DFT results

Ga2NdZn2 (I4/mmm)
functional: DFT (r2SCAN)
bulk modulus B0: 85 GPa

AgBa6Li2N12Re3 (P21/m)
functional: Meep, on r2SCAN with the gap of HSE06
wire-grid polarisation extinction ratio for 193 nm light: 53.7 dB
WGP transmittance at 193 nm: 28 %

InIrLi2S4 (R-3m)
functional: r2SCANh
calculated Eg^dir: 2.38 eV
density ρ: 5.42 g/cm3
signed distance to the hull of all other phases (positive above): 61 meV per atom

GeRhTe (Pbca)
functional: strained cells' stresses (r2SCAN)
P-wave modulus (AMSET input): 222 GPa

Ag7Br7Cl2O2Y2 (I4/mmm)
functional: Meep, on r2SCAN with the gap of HSE06
wire-grid polarisation extinction ratio for 193 nm light: 29.8 dB
WGP transmittance at 193 nm: 28 %

O11Sn4W(100) (P-1)
functional: DFT (r2SCAN)
surface energy σ: 0.84 J/m2

B4Be2GeO28Si5Sr8 (P-4)
functional: DFT (r2SCAN)
net magnetization: 0.00 μB/atom

GeN2Zr3(10-12) (P63/mmc)
functional: DFT (r2SCAN)
WF: 3.55 eV

Ag2MgPo4Si (I-4)
functional: hybrid DFT (HSE06)
remark: without spin-orbit coupling
calculated energy band gap: 0.43 eV

chalcopyrite CdSiAs2 (I-42d), (102) surface
functional: DFT (r2SCAN)
surface energy σ: 0.65 J/m2

InMoO3 (R3c), temperature: 300
functional: Boltzmann equation in r2SCAN+U
average frequency-normalised phonon broadening at 300 K from r2SCAN+U Boltzmann transport calculations: 1.23 %
wave-like tunneling fraction of the lattice thermal conductivity at 300 K from the Boltzmann transport equation with r2SCAN+U: 1.36 %

Ga2Nb3 (P4/mbm)
functional: r2SCAN+rVV10
formation energy from the elements: -0.46 eV/atom